When the surface reaction CCHCHCHCHO_ads → CCHCHCHCO_ads + H_ads on single-crystal Ni(111) is calculated with r2SCAN+rVV10//rev-vdW-DF2 (remark: not checked against measurements), the reaction energy (each species adsorbed separately) is -0.20 eV. When the reaction BH3(g) + Cl* → BH2* + HCl(g) (exchange with a surface group; the two bonds swap partners) at a surface Si atom on Cl-terminated Si(001)-(2×1) (2.36 nm² supercell) is calculated with r2SCAN+rVV10 (remark: not checked against measurements), the activation barrier (from the adsorbed state) is 1.77 eV, the transition-state energy (relative to the separated reactants) is 1.56 eV, the reverse barrier (from the adsorbed products) is 1.28 eV and the overall barrier (largest rise from any state to a later one, desorption included) is 1.77 eV. When CaAuBi (space group F-43m) (r2SCAN structure) is calculated with PBEsol + Boltzmann transport with a constant mean free path (remark: the same calculation in r2SCAN missed its lab check; without dispersion, so weakly bound layers or chains may lie too far apart), the apparent carrier density from the size of the mean Hall coefficient at 295 K is 0.176 ×10²² cm⁻³ and the Hall mobility at 295 K per nm of mean free path is 5.42 cm²/(V s). We ran HSE on a defect pair of a substitutional Si impurity at the Hf site and a substitutional N impurity at the O site (Si_Hf–N_O) in hafnium oxide (HfO2) (space group Pca21) (most stable geometry for each charge state) (remark: not checked against measurements) and found that its transition level above the valence band top at a hydrostatic volume change of -1.5% (+3/+1) is 2.221 eV, its transition level above the valence band top at a hydrostatic volume change of +1.5% (+3/+1) is 2.143 eV, its transition level above the valence band top at -2% biaxial strain in the (001) plane (+3/+1) is 2.099 eV, its transition level above the valence band top at -1% strain under uniaxial stress along [100] (+3/+1) is 2.177 eV and its transition level above the valence band top at +1% strain under uniaxial stress along [100] (+3/+1) is 2.178 eV. When adsorbed N2O on hydroxylated alpha-Al2O3(0001), 15.3 bridging OH/nm² (molecularly adsorbed at 0.73 per nm²) is calculated with ωB97M-V//r2SCAN+rVV10 (remark: not checked against measurements), the adsorption energy (negative if bound) is -0.37 eV. We ran r2SCAN on HSE06 geometries on Mn on Zn's site in wurtzite ZnO (space group P63mc) (charge +2, spin 3/2, about Cs symmetry, nucleus: O with 1 Mn at 1.77 Å and 3 Zn at 2.13 to 2.15 Å, 1.77 Å from the atom with the most spin) and found that its quadrupole coupling eQVzz/h of ¹⁷O is -4.31 MHz and its net spin on the atom (in its Voronoi cell) is 0.033 electrons. When Ga-doped 4H-SiC (P6₃mc, 1.3×10²¹ cm⁻³, 2.78% of C sites substituted) (periodically repeated neutral dopants, h site coordinated by 4 Si, r2SCAN lattice constants of the pristine host, site symmetry 3m, no SOC) is calculated with TASK on r2SCAN geometries (remark: not checked against measurements; another form is close in energy, and other methods may prefer it; the valence band edge is ill-defined), the calculated mean energy of the lowest minority-spin impurity band in the gap (above the valence band edge) is 0.70 eV, the calculated bottom of the lowest minority-spin impurity band in the gap (above the valence band edge) is 0.56 eV, the calculated top of the lowest minority-spin impurity band in the gap (above the valence band edge) is 0.79 eV, the filling of the lowest minority-spin impurity band in the gap is 100 %, the share on Ga of the lowest minority-spin impurity band in the gap is 32 % and the share on Ga's neighbors of the lowest minority-spin impurity band in the gap is 27 %. We ran transition-state theory on r2SCAN+rVV10 on bis(acetylacetonato)dioxomolybdenum adsorbed on clean (001) surface of C54-TiSi2 (1.57 nm² supercell) (remark: not checked against measurements; includes a rearrangement of the surface; the slab has a lower form) and found that its Arrhenius activation energy of molecular desorption (250 °C) is 4.72 eV, its log10 of the prefactor of molecular desorption in s⁻¹ (250 °C) is 22.4, its log10 of the rate constant of molecular desorption in s⁻¹ (150 °C) is -33.8, its log10 of the rate constant of molecular desorption in s⁻¹ (250 °C) is -23.1, its log10 of the rate constant of molecular desorption in s⁻¹ (350 °C) is -15.8 and its log10 of the rate constant of molecular desorption in s⁻¹ (450 °C) is -10.6.